| Crystal | Case | Functional | Remark | Result |
|---|---|---|---|---|
| gas-phase reaction Hf(CH3)2Cp2 + HOSiH2OSiH2OH → Hf(OSiH2OSiH2OH)(CH3)2Cp + CpH | path: direct proton transfer from the second OH; second reactant: a molecular model of a pair of neighbouring silanols; surface modeled: silica | PW6B95-D3(BJ)//ωB97X-D3(BJ) | not checked against measurements; part of the path wasn't followed, so the barrier may be higher | transition-state enthalpy at 298 K (relative to the separated reactants, singlet path, step 2 of 2) 30.8 kJ/mol |
| gas-phase reaction Si(CH3)2(N(CH3)2)2 + Si(NH2)(OSiH3)3 → Si(CH3)2(NH2)(N(CH3)2) + Si(OSiH3)3(N(CH3)2) | second reactant: a molecular model of an amino group on oxide; surface modeled: silicon oxynitride | ωB97M-V//ωB97X-D3(BJ) | not checked against measurements; part of the path wasn't followed, so the barrier may be higher | transition-state enthalpy at 298 K (relative to the separated reactants, singlet path) 89.3 kJ/mol |
| protolytic elimination of HF from PtF₆ + CH₃OH to form Pt(CH₃O)F₅ in the gas phase | - | r²SCAN-D4//ωB97X-D3(BJ) | the same calculation in ωB97M-V missed its lab check on activation energies; strong spin-orbit coupling is left out | transition-state enthalpy at 298 K (relative to the separated reactants, triplet path, step 1 of 2) -14.9 kJ/mol |
| protonolysis reaction NbI₅ + HN(CH₃)₂ → Nb(N(CH₃)₂)I4 + HI in the gas phase | - | r²SCAN-D4//ωB97X-D3(BJ) | the same calculation in ωB97M-V missed its lab check on activation energies; one step's saddle wasn't found in DFT | transition-state enthalpy at 298 K (relative to the separated reactants, singlet path, step 2 of 2) -0.7 kJ/mol |
| gas-phase reaction MoH2Cp2 + Si(OCH3)(OSiH3)3 → MoH(OSi(OSiH3)3)Cp2 + CH4 | second reactant: a molecular model of a methoxy group; surface modeled: silica | PBE0-D3(BJ)//ωB97X-D3(BJ) | not checked against measurements | transition-state enthalpy at 298 K (relative to the separated reactants, singlet path, step 1 of 2) 260.8 kJ/mol |
| gas-phase ligand-exchange reaction Hf(CH₃O)₄ + SiH₃N(CH₃)₂ → Hf(N(CH₃)₂)(CH₃O)₃ + SiH₃OCH₃ | - | PW6B95-D3(BJ)//ωB97X-D3(BJ) | not checked against measurements; the saddle lies below the separated products; part of the path wasn't followed, so the barrier may be higher | transition-state enthalpy at 298 K (relative to the separated reactants, singlet path) 20.1 kJ/mol |
| gas-phase protolysis Rh(hfac)(CO)2 + (CH3)2NNH2 → Rh(CH3N(CH3)NH)(CO)2 + Hhfac | Hhfac: hexafluoroacetylacetone (enol), hfac: hexafluoroacetylacetonate | PW6B95-D3(BJ)//ωB97X-D3(BJ) | the same calculation in ωB97M-V missed its lab check on activation energies; a lower saddle may exist; one step's saddle wasn't found in DFT | transition-state enthalpy at 298 K (relative to the separated reactants, singlet path, step 1 of 2) 40.8 kJ/mol |
| ligand exchange Hf(N(CH₃)₂)4 + SiH₂Cl₂ → Hf(N(CH₃)₂)3Cl + SiH₂ClN(CH₃)₂ in the gas phase | - | PW6B95-D3(BJ)//ωB97X-D3(BJ) | not checked against measurements; a far lower saddle may exist | transition-state enthalpy at 298 K (relative to the separated reactants, singlet path, step 2 of 2) -52.8 kJ/mol |
| metathesis reaction ScBr₃ + SiF₄ → ScBr₂F + SiBrF₃ in the gas phase | - | CCSD(T)//ωB97X-D3(BJ) | not checked against measurements; the saddle lies below the separated products; part of the path wasn't followed, so the barrier may be higher; its basis overbinds saddles with such heavy atoms, so the barrier is probably too low | transition-state enthalpy at 298 K (relative to the separated reactants, singlet path) 14.7 kJ/mol |
| protolytic elimination of HF from RhF₆ + HCl to form RhClF₅ in the gas phase | - | ωB97M-V//ωB97X-D3(BJ) | this method missed its lab check on activation energies; DFT didn't confirm the whole path | transition-state enthalpy at 298 K (relative to the separated reactants, quartet path, step 2 of 2) -43.2 kJ/mol |
| the gas-phase ligand exchange W(CH3)6 + Zn(C2H5)2 → W(C2H5)(CH3)5 + Zn(C2H5)(CH3) | - | ωB97M-V//ωB97X-D3(BJ) | not checked against measurements | transition-state enthalpy at 298 K (relative to the separated reactants, singlet path, step 2 of 2) 6.1 kJ/mol |
| gas-phase insertion pathway from RhCl₃ + SiHCl to Rh(SiHCl₂)Cl₂ | - | PBE0-D3(BJ)//ωB97X-D3(BJ) | the same calculation in ωB97M-V missed its lab check on activation energies; a ground state's spin is unsure | transition-state enthalpy at 298 K (relative to the separated reactants, singlet path, step 2 of 2) -381.7 kJ/mol |
| gas-phase ligand exchange Co(EtCp)2 + AlH3 → CoH(EtCp) + AlH2(EtCp) | - | PW6B95-D3(BJ)//ωB97X-D3(BJ) | not checked against measurements | transition-state enthalpy at 298 K (relative to the separated reactants, doublet path, step 1 of 2) 15.8 kJ/mol |
| metathesis reaction ReF₆ + Al(CH₃)₂Cl → ReClF₅ + Al(CH₃)₂F in the gas phase | - | ωB97M-V//ωB97X-D3(BJ) | not checked against measurements; strong spin-orbit coupling is left out | transition-state enthalpy at 298 K (relative to the separated reactants, doublet path, step 2 of 2) -12.9 kJ/mol |
| gas-phase reaction CoCp(CO)2 + Si(OCH3)(OSiH3)3 → Co(CH3O)(CO)2 + Si(OSiH3)3(cyclo[CHCHCHCHCH]) | second reactant: a molecular model of a methoxy group; surface modeled: silica | r²SCAN-D4//ωB97X-D3(BJ) | not checked against measurements; a lower saddle may exist | transition-state enthalpy at 298 K (relative to the separated reactants, triplet path, step 2 of 2) 186.6 kJ/mol |
| gas-phase oxygen transfer Rh(MeCp) + N2O → RhO(MeCp) + N2 | - | r²SCAN-D4//ωB97X-D3(BJ) | the same calculation in ωB97M-V missed its lab check on activation energies; spin-contaminated; part of the path wasn't followed, so the barrier may be higher; a far lower saddle may exist | transition-state enthalpy at 298 K (relative to the separated reactants, singlet path) -38.1 kJ/mol |
| gas-phase silylation Ir(Me-amd)(CO)2 + Si2H6 → Ir(SiH3)(CO)2 + SiH3N(C(CH3)(NCH3))(CH3) | Me-amd: N,N'-dimethylacetamidinate | r²SCAN-D4//ωB97X-D3(BJ) | not checked against measurements | transition-state enthalpy at 298 K (relative to the separated reactants, singlet path, step 1 of 2) 34.6 kJ/mol |
| gas-phase insertion pathway from MoOCl₃ + SiF₂ to MoO(SiClF₂)Cl₂ | - | r²SCAN-D4//ωB97X-D3(BJ) | the same calculation in ωB97M-V missed its lab check on activation energies | transition-state enthalpy at 298 K (relative to the separated reactants, doublet path, step 2 of 2) -126.1 kJ/mol |
| gas-phase reaction Ru(C2H5)Cp(CO)2 + C6H5OH → Ru(OC6H5)Cp(CO)2 + C2H6 | second reactant: a molecular model of a phenolic hydroxyl; surface modeled: an oxidised carbon mask, or a resist | r²SCAN-D4//ωB97X-D3(BJ) | not checked against measurements | transition-state enthalpy at 298 K (relative to the separated reactants, singlet path, step 2 of 2) 91.0 kJ/mol |
| metathesis reaction Pt(CH₂CHCH₂)₂ + SiCl(CH₃)₃ → Pt(CH₂CHCH₂)Cl + Si(CH₂CHCH₂)(CH₃)₃ in the gas phase | - | PBE0-D3(BJ)//ωB97X-D3(BJ) | not checked against measurements; part of the path wasn't followed, so the barrier may be higher | transition-state enthalpy at 298 K (relative to the separated reactants, singlet path, step 1 of 2) 92.0 kJ/mol |
| the gas-phase ligand exchange AlF3 + BBr3 → AlBrF2 + BBr2F | - | r²SCAN-D4//ωB97X-D3(BJ) | not checked against measurements | transition-state enthalpy at 298 K (relative to the separated reactants, singlet path, step 2 of 2) -77.6 kJ/mol |
| gas-phase ligand exchange Sc(Me-amd)Cp2 + Si2H6 → ScHCp2 + CH3NC(CH3)N(CH3)SiH2SiH3 | Me-amd: N,N'-dimethylacetamidinate | PBE0-D3(BJ)//ωB97X-D3(BJ) | not checked against measurements | transition-state enthalpy at 298 K (relative to the separated reactants, singlet path, step 2 of 2) 48.9 kJ/mol |
| metathesis reaction ZrCl₄ + BBr₃ → ZrBrCl₃ + BBr₂Cl in the gas phase | - | CCSD(T)//ωB97X-D3(BJ) | not checked against measurements; its basis overbinds saddles with such heavy atoms, so the barrier is probably too low | transition-state enthalpy at 298 K (relative to the separated reactants, singlet path, step 2 of 2) -6.4 kJ/mol |
| gas-phase ligand exchange V(N(CH₃)₂)4 + AlH₃ → VH(N(CH₃)₂)3 + AlH₂(N(CH₃)₂) | - | ωB97M-V//ωB97X-D3(BJ) | not checked against measurements | transition-state enthalpy at 298 K (relative to the separated reactants, doublet path, step 1 of 2) -18.0 kJ/mol |